Within DD-r²SCAN, Mg on Hf's site next to W on Hf's site in monoclinic HfO2 (P21/c) (in its lowest form at each charge) (remark: the supercell may bias an open shell's anisotropy; not checked against measurements) is found to have a ∂E^f/∂ε_biax, (001) plane, tensile ε > 0, q = -2, EF = VBM of 3 meV/% and a dE_f/dε (uniaxial stress ∥ [100], tensile ε > 0, q = -2, EF = E_VBM) of -86 meV/%.